We ran r²SCAN+rVV10 on a Cl atom (bonded to 3 Pt of the surface) of the adsorbed product of the step SiH2Cl2 → SiH2Cl* + Cl* on clean Pt(111) (coverage 0.94 per nm²) (remark: the program warned about the relaxation's electronic state; the product may have lower forms) and found that its shortest Cl(adsorbate)–Pt(surface) bond length is 2.47 Å, its length of the longest bond from chlorine to surface platinum is 2.48 Å and its vertical offset Δz from the highest non-H atom of the pre-adsorption surface is 1.8 Å.